DFT-r2SCAN run on amorphous InGaZnO4 quenched at 270 K/ps, O atom (bonded to 2 In and 1 Ga; 3.20 Å from the defect) at interstitial H (charge +1; as a hydroxyl; nearest metals Ga at 2.4 Å, Ga at 2.6 Å, In at 2.7 Å, In at 2.8 Å and Ga at 2.9 Å) (remark: such values missed their lab check; a learned potential made the glass; the sign means little, as η is near 1) finished: ¹⁷O QCC (C_Q) = 4.45 MHz, ηQ = 0.98